ZrSSe [P3m1, #156] was studied in PBE+D3(BJ), where its E_f equals -1.50 eV per atom.
W₄Cr₂CN [P3̄m1, #164] was studied in DFT (PBE) (remark: doubtful), where its E_f equals 0.25 eV per atom.
Within DFT (PBEsol), YScN₂ [P4/mmm, #123] is found to have an E_f of -1.89 eV per atom.
Mg₂AuCd [Fm3̄m, #225] was studied in SevenNet-0 (machine-learned potential), where its E_f equals -0.37 eV per atom.
In the lab, PtS2 (P-3m1) shows a formation enthalpy of -26.4 kcal/mol (298 K). Within optB88-vdW, PtS₂ [Pa3̄, #205] is found to have an E_f of -0.33 eV per atom.
WMoP3Bi [Cm] was studied in DFT (PBEsol), where its E_f equals -0.17 eV per atom.
ordered MgHf₀.₅Zr₀.₅Si [P3̄m1, #164] was studied in DFT (PBEsol), where its E_f equals -0.27 eV per atom.
Within DFT (PBE), Ni3CdN [Pm-3m] is found to have an E_f of -0.07 eV per atom.
Within DFT (PBE), Dy₃Mn₆NiC₂ [R3̄m, #166] is found to have an E_f of -0.10 eV per atom.
NbVO₄ [Cmmm, #65] was studied in DFT (PBE), where its E_f equals -2.51 eV per atom.
Experiment gives OsSe2 (Pa-3) a formation enthalpy of -28.7 kcal/mol (298 K). OsSe₂ [Pa3̄, #205] was studied in DFT (PBEsol), where its E_f equals -0.25 eV per atom.
Sm2Fe15Ga2 [R-3m] was studied in DFT (PBE), where its E_f equals -0.03 eV per atom.
SnGe₂Sb₂Se₆ [R3m, #160] was studied in rSCAN (remark: doubtful: it includes the strain energy of another functional's geometry), where its E_f equals -0.22 eV per atom.
Within DFT (r2SCAN), BeLa₂Sb₂Se [P6̄m2, #187] is found to have an E_f of -0.88 eV per atom.
Within DFT (r2SCAN), KYSn₂O₆ [Amm2, #38] (starting from the monoclinic Cm structure) is found to have an E_f of -2.33 eV per atom.
BaAl₂PbO₆ [R32, #155] was studied in DFT (PBE), where its E_f equals -2.14 eV per atom.
Within MACE-MPA-0 (machine-learned potential), NiCu [Fdd2] is found to have an E_f of 0.04 eV per atom.
Within DFT (PBEsol), CoPd₃Ge₂Si₂ [Pm, #6] (remark: doubtful: it includes the strain energy of another functional's geometry) is found to have an E_f of -0.50 eV per atom.
Within DFT (PBEsol), GeIn₂S₂Te₂ [Imm2, #44] is found to have an E_f of -0.22 eV per atom.
ordered InGa₀.₅Al₀.₅O₃ [R3, #146] was studied in DFT (PBE), where its E_f equals -1.92 eV per atom.
Within PET-OMat-S+D3(BJ) (machine-learned potential), AlB₃Sb₄ [P6̄m2, #187] (remark: doubtful: it relaxed to a cell whose proportions differ from the given one's by over 8%) is found to have an E_f of 1.02 eV per atom.
ordered Mg₂Hf₀.₅Ti₀.₅S₄ [P222₁, #17] was studied in DFT (r2SCAN), where its E_f equals -1.64 eV per atom.
Within rSCAN, NiSnV₂O₈ [C2/m, #12] (remark: doubtful: it includes the strain energy of another functional's geometry) is found to have an E_f of -2.16 eV per atom.
Within DFT (PBEsol), MgCu [P4mm, #99] is found to have an E_f of -0.04 eV per atom.
K₂TaBiO₆ [Amm2, #38] was studied in DFT (r2SCAN), where its E_f equals -2.08 eV per atom.
ordered Ga₀.₅Al₀.₅P [R3m, #160] was studied in PET-OMAD-S (machine-learned potential), where its E_f equals -0.48 eV per atom.
Within DFT (PBEsol), a sheet of SnBi2Te4 is found to have an E_f of -0.22 eV per atom.
Within MACE-MPA-0+D3(BJ) (machine-learned potential), cubic perovskite LaGaO₃ is found to have an E_f of -2.89 eV per atom.
In2ScAlO6 [P4/mmm] was studied in DFT (PBEsol), where its E_f equals -1.84 eV per atom.
TiCoPt₂Al₂ [Amm2, #38] was studied in DFT (r2SCAN) (remark: doubtful: it includes the strain energy of another functional's geometry), where its E_f equals -0.77 eV per atom.
Within optB88-vdW, WSeTe [P6̄m2, #187] is found to have an E_f of -0.25 eV per atom.
Experiment gives SiO2 (phase not stated) a formation enthalpy of -3.147 eV/atom (298.15 K, solid). Within DFT (r2SCAN), SiO₂ [I4₁/amd, #141] is found to have an E_f of -2.81 eV per atom.